process e⁻ + HfF2(NH3) → HfF2⁻ + NH3 (DEA, gas phase) by r2SCAN-D4//ωB97X-D3(BJ) (remark: not checked against measurements; the spin-orbit correction may lower a closed shell slightly too much) → thermochemical threshold energy at 0 K 0.13 eV
gas-phase dissociative ionization e⁻ + MoOCl(NEtMe) → MoOCl + NEtMe⁺ (rearranged) + 2 e⁻ by B2GP-PLYP-D3(BJ)//ωB97X-D3(BJ) (remark: not checked against measurements; a ground state's spin is unsure) → thermochemical threshold energy at 0 K 8.69 eV
gas-phase dissociative electron attachment e⁻ + BMe2(SiCl3) → BMe(SiCl3) + CH3⁻ by B2GP-PLYP-D3(BJ)//ωB97X-D3(BJ) (remark: not checked against measurements) → thermochemical threshold energy at 0 K 4.33 eV
gas-phase electron-impact dissociative ionization e + SiClBr3 → SiClBr2⁺ + Br + 2e by r2SCAN-D4//ωB97X-D3(BJ) (remark: not checked against measurements) → thermochemical threshold energy at 0 K 11.49 eV
gas-phase ion-pair formation e⁻ + GeMe → Ge⁺ + CH3⁻ + e⁻ by ωB97M-V//ωB97X-D3(BJ) (remark: not checked against measurements) → thermochemical threshold energy at 0 K 10.21 eV
gas-phase dissociative ionization e⁻ + GeCl3(OSiMe3) → GeCl2(OSiMe3)⁺ + Cl + 2 e⁻ by PBE0-D3(BJ)//ωB97X-D3(BJ) (remark: not checked against measurements) → thermochemical threshold energy at 0 K 11.59 eV
gas-phase dissociative ionization e⁻ + ZrCl2(NEt2) → ZrCl(NEt2)⁺ (rearranged) + Cl + 2 e⁻ by r2SCAN-D4//ωB97X-D3(BJ) (remark: not checked against measurements) → thermochemical threshold energy at 0 K 11.15 eV
gas-phase dissociative electron attachment e⁻ + Ta(OEt)3 → Ta(OEt)2⁻ + OEt by PBE0-D3(BJ)//ωB97X-D3(BJ) (remark: not checked against measurements; a ground state's spin is unsure; a structure keeps a stray imaginary mode) → thermochemical threshold energy at 0 K 4.31 eV
gas-phase dissociative ionization e⁻ + InMe2(OPh) → InMe(OPh)⁺ + CH3 + 2 e⁻ by PBE0-D3(BJ)//ωB97X-D3(BJ) (remark: not checked against measurements) → thermochemical threshold energy at 0 K 9.24 eV
gas-phase dissociative ionization e⁻ + TiCp(OMe) → TiCp⁺ + OCH3 + 2 e⁻ by B2GP-PLYP-D3(BJ)//ωB97X-D3(BJ) (remark: not checked against measurements) → thermochemical threshold energy at 0 K 10.61 eV
gas-phase dissociative electron attachment e⁻ + InCl2(OtBu) → InCl(OtBu)⁻ + Cl by ωB97M-V//ωB97X-D3(BJ) (remark: not checked against measurements) → thermochemical threshold energy at 0 K 0.78 eV
gas-phase O⁺ formation via e⁻ + SiO → Si + O⁺ + 2e⁻ by ωB97M-V//ωB97X-D3(BJ) (remark: not checked against measurements; unsure, as CCSD(T) disagrees) → thermochemical threshold energy at 0 K 22.04 eV
gas-phase ion-pair formation e⁻ + CF2=C=CF2 → C3F3⁺ + F⁻ + e⁻, parent molecule: tetrafluoroallene by ωB97M-V//ωB97X-D3(BJ) (remark: not checked against measurements) → thermochemical threshold energy at 0 K 9.81 eV
gas-phase dissociative ionization e⁻ + SnMeCl3 → SnMeCl2⁺ + Cl + 2 e⁻ by B2GP-PLYP-D3(BJ)//ωB97X-D3(BJ) (remark: not checked against measurements) → thermochemical threshold energy at 0 K 11.50 eV
gas-phase dissociative electron attachment e⁻ + CH2=CMeCOOMe → CH3C(CH2)CO⁻ + OCH3, parent molecule: methyl methacrylate by ωB97M-V//ωB97X-D3(BJ) (remark: not checked against measurements; a ground state's spin is unsure) → thermochemical threshold energy at 0 K 3.65 eV
process e⁻ + Rh(C2H4)(CO) → Rh(C2H4)⁻ + CO (DEA, gas phase) by ωB97M-V//ωB97X-D3(BJ) (remark: not checked against measurements; spin-contaminated) → thermochemical threshold energy at 0 K 1.24 eV